Calculated properties

We ran DFT (r2SCAN) on anatase titanium dioxide in I41/amd, No. 141 (at a temperature of 300 K) and found that its lattice thermal conductivity is 9.9 W/(m K), its isotopically pure lattice thermal conductivity is 9.9 W/(m K), its lattice thermal conductivity in 100 nm grains is 7.2 W/(m K), its lattice thermal diffusivity is 3.7 mm²/s, its isochoric heat capacity is 2.69 MJ/(m³ K) and its heat capacity weighted anharmonic linewidth percent of frequency is 3.9. Experiment gives TiO2 (anatase, I41/amd) a thermal conductivity of 5.7 W/(m K) (300 nm polycrystalline sputtered film, through-thickness, electrical conductivity below 3 S/m, pulsed light heating thermoreflectance).
We ran DFT (r2SCAN) on orthorhombic GdCuO3 in Pnma, No. 62 and found that its mean phonon frequency (Gd) is 133 cm-1, its mean phonon frequency (Cu) is 269 cm-1 and its mean phonon frequency (O) is 419 cm-1.
When tetragonal MgZrPt2Bi2 in I-42d, No. 122 (at a temperature of 300 K) is calculated with DFT (r2SCAN), the cubic forces at classical thermal displacements percent of harmonic is 16, the four phonon percent of heat carrying phonons scattering is 8 and the tunnelling percent of conductivity is 2.
When AgAlSiTe4 in I-4 is calculated with r2SCAN + SOC, the undoped Seebeck coefficient with scattering by density of states (600 K) is -430 μV/K and the undoped Seebeck coefficient with scattering by density of states (900 K) is -464 μV/K.
We ran DFT (r2SCAN) on tetragonal NbPd4 in I4/m, No. 87 and found that its phonon energy below which half of the resistivity at 77 K lies is 15 meV.
When monoclinic silicon monotelluride in Cm, No. 8 is calculated with r2SCAN and r2SCAN+rVV10 (remark: signs depend on the cell's orientation), the Pockels coefficient (r33) is 39.9 pm/V, the Pockels coefficient (r31) is -24.2 pm/V, the Pockels coefficient (r53) is -23.9 pm/V, the Pockels coefficient (r13) is 19.0 pm/V, the Pockels coefficient (r11) is -15.6 pm/V and the Pockels coefficient (r51) is 12.8 pm/V.
We ran r2SCAN+rVV10 on Mg2Cd3Se5 in I-4m2 and found that its highest phonon frequency is 320 cm-1, its mean phonon frequency is 151 cm-1, its Debye temperature of the mean phonon frequency is 291 K, its widest phonon gap is 57 cm-1, its zero point energy is 28.2 meV/atom and its isochoric specific heat at 298 K is 0.302 J/(g K).
We ran DFT (r2SCAN) on monoclinic Pb2TeO5 in C2/c, No. 15 (at a temperature of 300 K) and found that its frequency below which heat is carried in 100 nm grains (50%) is 73 cm-1 and its frequency below which heat is carried in 100 nm grains (90%) is 436 cm-1.